1. Sn-doped InN (P63mc, 2.78% of In sites substituted, 8.9×10²⁰ cm⁻³), neutral dopants in a periodic supercell, undoped r2SCAN lattice parameters, without SOC: TASK on r²SCAN geometries (remark: not checked against measurements) carrier group velocity at the Fermi surface divided by that of the pristine host band, corrected for the array's zone folding 1, spectral weight of the unfolded band at the Fermi surface 98 %, tin admixture in the band at the Fermi energy 1.7 %, host band weight on the substitution site before doping (at the Fermi surface) 1.1 %
2. BN in the cubic F-43m structure with 3.12% of the N atoms replaced by Ge (2.7×10²¹ cm⁻³), ordered neutral dopants, r2SCAN lattice parameters of the pristine host, site symmetry 3m, spin-orbit coupling neglected: r²SCAN (remark: not checked against measurements; another form is close in energy, and other methods may prefer it) band velocity relative to the undoped band's, corrected for the dopant array's band folding, valence band, at the level one hole per dopant would reach 0.84, retained spectral weight of the unfolded valence band at the energy corresponding to one hole per dopant 68 %, Ge contribution to the valence band at the one-hole-per-dopant level 1.7 %, valence-band projection onto the replaced host atom prior to doping, at the Fermi level of one hole per dopant 2.6 %